{"compound": "tetragonal Pb4PdPt", "space_group": "P4/mmm", "method": "AM05", "volume per atom [Å³/atom]": 25}
{"compound": "BaPb2N2", "space_group": "P-3m1", "method": "DFT-LDA", "volume per atom [Å³/atom]": 21}
{"compound": "cubic KNa2Sb", "space_group": "Fm-3m", "system": "(001) biaxial strain, ε = +1.6%", "method": "DFT (PBEsol)", "volume per atom [Å³/atom]": 29}
{"compound": "tetragonal AgCRuY2", "space_group": "P4/mmm", "method": "MS-PBEl", "volume per atom [Å³/atom]": 19}